Computed values

When the reaction [C6H6N]* + Ru(tmm)(CO)3 → [C6H6N]Ru(tmm)(CO)2* + CO (Ru(tmm)(CO)3 = tricarbonyl(trimethylenemethane)ruthenium) at a full inhibitor layer of aniline (bound by aniline + OH* → C6H6N* + H2O; 3.8 per nm²), less one molecule per cell, on native-oxide model for ruthenium consisting of a disordered RuO2 layer on Ru(0001) with 3.8 OH per square nanometre (10 Pa gas pressure, 1.57 nm² cell) is calculated with transition-state theory on optB88-vdW//r2SCAN+rVV10 (remark: not checked against measurements; a spectator ligand has slipped on or left its metal; from a constrained structure, not a true saddle; its electronic state is in doubt; one patch of a glass that a learned potential made; the true top may be higher; with estimated vibrations), the log10 of the first-order rate constant for reaction of the adsorbed species, in s⁻¹, at 250 °C is -13.4. We ran r2SCAN+rVV10 on the reaction O-H* + ZrCp(NMe2)3 → O-Zr(C5H5)(NMe2)2* + HNMe2 (first ligand exchange) on hydroxylated wurtzite ZnO(0001) with 5.6 bridging OH/nm² (in-plane supercell area 1.08 nm²) (remark: this method missed its lab check on barriers; other bonds change too; the polar slab has an unscreened field) and found that its transition-state energy relative to the adsorbed state is 0.32 eV, its ΔE_TS with reactants at infinite separation as reference is -2.05 eV, its reverse activation energy from the adsorbed products is 0.65 eV and its energetic span of the reaction path, desorption included (largest rise from any state to a later one) is 0.45 eV. We ran transition-state theory on rev-vdW-DF2//r2SCAN+rVV10 on the reaction PH3(g) → PH2* + H* (dissociative adsorption) at the two atoms of one dimer (bare Si and bare Si) on clean Si(001)-(2×1) modelled with a four-dimer supercell (in-plane supercell area 1.18 nm²) (remark: r2SCAN+rVV10 missed its lab check on barriers) and found that its log10(rate/s⁻¹) per free site from the gas at 1 Torr, 600 °C is 4.6, its log10(rate/s⁻¹) per free site from the gas at 1 Torr, 800 °C is 4.3, its log10(rate/s⁻¹) per free site from the gas at 1 Torr, 1000 °C is 4.1, its log10[k(400 °C)/s⁻¹], starting from the adsorbed state is 8.0, its log10[k(600 °C)/s⁻¹], starting from the adsorbed state is 9.0 and its log10[k(800 °C)/s⁻¹], starting from the adsorbed state is 9.7. When the reaction H2* → 2 H* on Al-terminated θ-CuAl2(001) precovered with 8.2 CH3 per nm² (slab cell with a surface area of 1.46 nm²) is calculated with harmonic transition-state theory on optB88-vdW//rev-vdW-DF2 (remark: the same calculation in rev-vdW-DF2 missed its lab check on clean surfaces' barriers; the surface itself rearranges), the log10 k_fwd (s⁻¹) at 200 °C is 0.3, the log10 k_fwd (s⁻¹) at 300 °C is 2.0, the log10 k_fwd (s⁻¹) at 400 °C is 3.1, the log10 of the reverse rate constant in s⁻¹ at 300 °C, per site at unit coverages is 1.7 and the log10(s_r) at 300 °C, with s_r the reactive sticking coefficient without blocking by the layer is -9.6. When the reaction Hf(NMe2)4 → C8H23HfN4* + H* (by C-H scission; Hf(NMe2)4 = tetrakis(dimethylamido)hafnium) at a full inhibitor layer of butylamine (bound by BuNH2 → C4H10N* + ½ H2; 6.1 per nm²) on bare W(110) (1.48 nm² cell, gas at 10 Pa) is calculated with transition-state theory on r2SCAN+rVV10 (remark: not checked against measurements; from a constrained structure, not a true saddle; the final products' energy is unknown; the inhibitors move aside, over an unknown barrier; with estimated vibrations), the lg(r_net / s⁻¹) per site, competing pathways excluded, T = 150 °C is -79.6, the lg(r_net / s⁻¹) per site, competing pathways excluded, T = 250 °C is -65.7 and the lg(r_net / s⁻¹) per site, competing pathways excluded, T = 350 °C is -56.2. When aqueous Si-N bond scission in Si(NHSiH3)3-NH2 (a cluster representing silicon nitride) by H3PO4 in the presence of H3O⁺ (associative mechanism, 3 additional explicit waters, preformed etchant complex at 1 mol/L) is calculated with ωB97M-V/C-PCM//B3LYP-D4 (remark: this method missed its lab check; the change with temperature is unreliable; ωB97M-V's Si-N barriers are far below those from measured etch rates), the log10 of the Eyring rate constant per bond (s⁻¹) at 80 °C and 1 M preassociated etchant is 11.5 and the log10 of the Eyring rate constant per bond (s⁻¹) at 160 °C and 1 M preassociated etchant is 9.9. We ran HSE06-D3(BJ)//r2SCAN+rVV10 on the etch step (*O)2SiF2 + HF(g) + HF(g) → (*O)SiF3 + *OH + HF(g) (HF breaking the Si-O back bond, with a second HF as the proton's relay; once the site has reacted with 1 HF) on α-cristobalite SiO2(101) with 4.9 F per nm² (1.63 nm² cell) (remark: not checked against measurements) and found that its pre-reaction coadsorption energy of the two molecules (negative values indicate binding) is -0.56 eV, its ΔE_rxn with reactants and products at infinite separation is -0.13 eV, its rxn energy (sep. reactants → sep. products, best site found) is -0.40 eV and its final-state energy relative to the separated reactants (products still adsorbed) is -0.35 eV. When a pair of N-on-Se defects facing each other across a suspended 2H-WSe2 monolayer is calculated with dielectric-dependent range-separated hybrid r2SCAN, the favored charge state with the Fermi energy at the gap centre is 0.00 e, the highest stable charge state is 0.00 e and the lowest accessible stable charge state q is -2 e. When the reaction N-H* + CoCp2 → N-Co(C5H5)* + CpH (CoCp2 = bis(cyclopentadienyl)cobalt) on amorphous Si3N4 with 4.3 NH2 and 4.3 NH per nm² (1.16 nm² cell) is calculated with r2SCAN+rVV10 (remark: this method missed its lab check on barriers; a lower path may exist; a spin crossing wasn't calculated; its edge-sharing tetrahedra may be unusually reactive; one patch of a glass that a learned potential made; the slab has a lower form), the ΔE‡ (from the adsorbed state) is 1.44 eV and the ΔE‡ relative to the separated reactants is 0.70 eV. We ran r2SCAN with spin–orbit coupling + Boltzmann transport with a constant mean free path on AuCu3-type ScGa3 (after r2SCAN structural relaxation) (remark: not checked against measurements) and found that its three-axis average of the transverse orbital MR at a field-mean free path product of 100 T nm is 1.2 %, its three-axis average of the transverse orbital MR at a field-mean free path product of 1000 T nm is 31 %, its orbital contribution to the longitudinal magnetoresistance at Bλ = 100 T nm, averaged over x, y and z is 0.88 % and its orbital contribution to the longitudinal magnetoresistance at Bλ = 1000 T nm, averaged over x, y and z is 18 %. We ran B3LYP-D4/C-PCM on the first transition state in the aqueous cleavage of the Si-N bond of SiF3-NHSiH3 (a cluster model of silicon nitride) by H3PO4 with H3O⁺ (3 further explicit waters, etchant at 1 mol/L, its parts already together, associative path; at this point: Si-O forms) and found that its Si(central)–N(leaving) bond length is 1.680 Å, its imaginary frequency magnitude is 144 1/cm, its silicon–oxygen separation along the forming bond is 2.247 Å and its angle between the forming bond and the leaving-group bond is 82 °. When a Ga atom (bonded to 5 O; 3.73 Å from the defect) at an O vacancy holding one H (charge -1; as H on metal; the missing O was bonded to 2 Ga and 2 Zn; nearest metals Ga at 1.3 Å, Zn at 1.8 Å, Zn at 2.0 Å, Zn at 3.1 Å and Ga at 3.6 Å) in a-In–Ga–Zn–O with cation ratio In:Ga:Zn = 1:3:6 is calculated with HSE06 on r2SCAN geometries (remark: such values missed their lab check; a learned potential made the glass; metals trap two of the electrons, and in HSE06 such forms are almost never as stable as charge +1; includes a lasting rearrangement of the glass), the ⁷¹Ga quadrupolar coupling constant C_Q is 8.6 MHz. When the reaction Si-H + H2O → Si-OH + H2 of one molecule with one Si-H bond in a-SiC:H with 42 at.% H (modeled as Si40C44H60) (attack at Si with bonds of 1.49 Å to H and 1.86, 1.90 and 1.92 Å to C, leaving H attached to 1 Si, at one 1.49 Å bond selected for a low-energy TS) is calculated with rev-vdW-DF2 on r2SCAN+rVV10 geometries (remark: not checked against measurements; the glass is a bond-switching model), the insertion energy of the intact molecule from the gas phase to a site beside the bond in the empty glass is -0.36 eV. When rutile TiO2 with 1 Al for Ti and 1 Ta for Ti in 8 formula units (lowest arrangement found, (110) film clamped to the lattice of MoO2, space group Cm, the ideal rutile cell's axes a ≤ b, single domain at 0 K and fixed strain) is calculated with r2SCAN+rVV10 with PBEsol's Born charges and ε∞ (remark: this method missed its lab check; for one orientation of the dopants; the cell is polar, so this may be a frozen ferroelectric's response; undoped rutile TiO2 comes out much too soft), the effective out-of-plane k value over ±1 MV/cm is 75.9, the electric-field-induced polarisation normal to the film plane at 1 MV/cm is 6.63 μC/cm2 and the volumetric energy storage density (ESD) at 1 MV/cm applied across the film thickness is 3.23 J/cm³. We ran r2SCAN+rVV10//rev-vdW-DF2 on Al(N(CH3)2)Cp adsorbed on Al-terminated RuAl(100) (remark: the same calculation in rev-vdW-DF2 missed its lab check) and found that its formation energy ΔE_f with respect to solid aluminum and gaseous CH4, NH3 and H2 is 6.77 eV. We ran LAK with a full core hole on r2SCAN geometries on an O atom (neighbours Ga at 1.95 Å (which has 5 O), In at 2.08 Å (5 O), In at 2.27 Å (6 O), In at 2.39 Å (6 O)) in amorphous In-Ga oxide (In:Ga = 1:1) (defect-free, quenched sample 2, 1 eV broadening, energy scale calibrated to ZnO's measured peak) (remark: such values missed their lab check; a learned potential made the glass) and found that its X-ray absorption onset E_onset at the O K edge (0.25 Mb criterion) is 531.95 eV, its O K-edge XAS centroid (528–548 eV) is 538.09 eV, its O K-edge XAS peak position (1st of 3 peaks) is 534.7 eV, its photon energy of O K-edge absorption peak 2 of 3 is 537.9 eV and its oxygen K-edge NEXAFS peak position (3rd peak out of 3) is 540.5 eV. When a Ga atom (neighbours O at 1.81, 1.81 and 1.83 Å; nearest metal Ga at 2.76 Å; 2.3 Å from the defect) at an O vacancy (charge +1; the missing O was bonded to 4 Ga; nearest metals Ga at 1.9 Å, Ga at 2.3 Å, Ga at 2.3 Å, Ga at 2.4 Å and Ga at 3.2 Å) in In-Ga-O in the amorphous phase (In:Ga at. ratio 1:2) is calculated with HSE06 on r2SCAN geometries (remark: not checked against measurements; a learned potential made the glass; this method's Ga and In couplings were 30 to 70% too small in two measured radicals; the isotropic part lacks core polarization; this form is never the stable one in HSE06), the Ga-69 isotropic HFCC is 113 MHz, the smallest-magnitude principal component of the ⁶⁹Ga HFC tensor is 76.0 MHz, the ⁶⁹Ga hyperfine coupling A_yy (intermediate-magnitude principal value) is 79.0 MHz and the principal value of A(⁶⁹Ga) with the largest magnitude is 185 MHz. When the reaction MoCl5 → MoCl4* + Cl* at a full inhibitor layer of ethanol (bound by EtOH → C2H5O* + ½ H2; 6.7 per nm²), less one molecule per cell, on pristine (100) surface of TiN (in-plane cell area 1.78 nm²) is calculated with optB88-vdW//r2SCAN+rVV10 (remark: not checked against measurements; from a constrained structure, not a true saddle), the ΔE‡ relative to the separated reactants is -1.82 eV, the ΔE‡ (from the adsorbed state) is 0.61 eV and the change in transition-state energy due to the inhibitor (inhibited − uninhibited, most favorable site on each) is 3.25 eV. We ran ωB97M-V/SMD//B3LYP-D4 with 12 explicit outer waters on the binding of F⁻ to [Sr(H2O)9]²⁺ in water to give [SrF(H2O)7]⁺ and 2 H2O (remark: this method missed its lab check; the method's mean absolute error on like measurements is 1.8 log units) and found that its log10 of the stability constant at 25 °C is 3.0 and its standard-state reaction Gibbs free energy (25 °C) is -17.4 kJ mol⁻¹. We ran ωB97M-V//ωB97X-D3(BJ) on electron-impact ion-pair formation from gas-phase ScCl2I giving ScCl2⁺ and I⁻ (remark: not checked against measurements) and found that its thermochemical threshold E_th(0 K) is 7.76 eV. When CH3F adsorbed on a bare NiSi(010) slab, Pnma convention with the shortest lattice constant along b (molecularly adsorbed at 0.89 per nm²) is calculated with r2SCAN+rVV10 (remark: not checked against measurements; the thin slab distorts; the surface is metastable, as it has a lower form), the adsorption energy, negative when adsorption is favourable is -0.37 eV. When the gas-phase dissociative ionization e⁻ + Hf(NMe2)(OEt) → Hf(NMe2)⁺ + OEt + 2 e⁻ is calculated with ωB97M-V//ωB97X-D3(BJ) (remark: not checked against measurements; a structure keeps a stray imaginary mode), the thermochemical threshold E_th(0 K) is 10.97 eV. We ran DFT-r2SCAN on Mn at the coincidence interface of Cu(111) with bcc Ta(110) (one solute atom per 0.78 nm², matched at 14:10 surface cells, rotated by 10.2°, Ta strained by 3.1% and -2.7%) (remark: this method missed its lab check; an idealized interface, with no sites tried inside the Ta; the conductor would break within itself first) and found that its Rice-Wang strengthening energy per solute atom (positive = strengthening, negative = embrittling), solute remaining on the Ta surface is 0.17 eV and its ΔW_sep (solute on the Ta fracture surface) is 0.04 J/m2. When a two-atom system of uncharged Ga and Ru in free space (lowest potential curve found, separated-atom asymptote set to zero) is calculated with scalar-relativistic MP2 (remark: not checked against measurements), the interatomic potential at 0.9 Å is 225.4 eV, the interatomic potential at 1 Å is 141.7 eV, the interatomic potential at 1.1 Å is 89.41 eV, the interatomic potential at 1.3 Å is 34.65 eV, the interatomic potential at 1.4 Å is 20.95 eV and the interatomic potential at 1.5 Å is 11.86 eV. We ran RPBE//r2SCAN+rVV10 on Cl-covered Ru(0001) at a coverage of 15.9 Cl atoms/nm², starting from the clean surface (0.76 nm² slab cell) (remark: a rebuilt layer, which a real surface needn't reach; r2SCAN+rVV10 missed its lab check on level shifts) and found that its work function (WF) is 6.43 eV and its Φ(modified) − Φ(unmodified) is 1.64 eV. When a Zn atom (neighbours O at 1.89, 1.90 and 1.92 Å; nearest metal Zn at 2.89 Å; 2.37 Å from the defect) at interstitial H (charge 0; as H on metal; nearest metals Zn at 1.8 Å, Zn at 2.4 Å, Ga at 2.4 Å, In at 2.5 Å and In at 2.9 Å) in amorphous InGaZnO4 is calculated with LAK on r2SCAN geometries (remark: a learned potential made the glass; this form is never the stable one in HSE06), the s contribution to the local spin moment in the PAW sphere is -0.003 electrons, the spin-up minus spin-down p occupancy of the atom's PAW sphere is -0.003 electrons and the n_d↑ − n_d↓ in the atom's PAW sphere is 0.007 electrons. When the gas-phase dissociative electron attachment e⁻ + ZrCl2(NEtMe) → ZrCl2 + NEtMe⁻ is calculated with PBE0-D3(BJ)//ωB97X-D3(BJ) (remark: not checked against measurements), the thermochemical threshold E_th(0 K) is 3.51 eV. We ran PBEsol on r2SCAN+rVV10 geometries on a substitutional Nd atom occupying the Li site at the (11-20) wall between 180° domains in R3c LiNbO3 (Y wall, defect charge +2, fractional position (0.25, 0.25, 0.25) in the non-polar parent's rhombohedral cell, areal density one defect per 82 Å²) (remark: not checked against measurements) and found that its domain-wall propagation barrier in the absence of the defect, at equal wall area is 0.172 eV. We ran PBEsol + Boltzmann transport with electron-phonon scattering on NaCl-type yttrium monoantimonide (remark: the same calculation in r2SCAN missed its lab check on Hall coefficients for a constant mean free path; without dispersion, so weakly bound layers or chains may lie too far apart) and found that its ordinary R_H (295 K, B → 0) is 6.01 ×10⁻¹⁰ m³/C and its Hall mobility limited by electron-phonon scattering at T = 295 K is 33 cm²/Vs. We ran B2GP-PLYP-D3(BJ)//ωB97X-D3(BJ) on the gas-phase dissociative ionization e⁻ + Ag(dmae) → Ag⁺ + dmae + 2 e⁻ (dmae: 2-dimethylaminoethoxo) (remark: not checked against measurements) and found that its thermochemical threshold E_th(0 K) is 9.85 eV. We ran DFT-r2SCAN on a Ga atom (bonded to 4 O; 2.73 Å from the defect) at interstitial H (charge +1; as a hydroxyl; nearest metals Zn at 2.3 Å, Ga at 2.4 Å, Ga at 2.7 Å, Zn at 2.8 Å and Zn at 3.2 Å) in a-In–Ga–Zn–O with cation ratio In:Ga:Zn = 1:1:4 (remark: such values missed their lab check; a learned potential made the glass; includes a lasting rearrangement of the glass) and found that its ⁷¹Ga quadrupolar coupling constant C_Q is 32.7 MHz and its asymmetry η_Q of the quadrupole coupling tensor is 0.09. We ran DD-r2SCAN on interstitial H next to interstitial H in zinc-blende SiGe (F-43m) (an ordered alloy, in its lowest form at each charge) (remark: not checked against measurements) and found that its algebraically smallest eigenvalue of P_ij, the elastic dipole tensor, in the 0 charge state (positive if the crystal expands) is 2.7 eV, its intermediate eigenvalue of the elastic dipole tensor in charge state 0 (positive for lattice expansion) is 3.0 eV and its largest eigenvalue of the defect force-dipole tensor at charge 0 (positive when the defect expands the lattice) is 3.0 eV.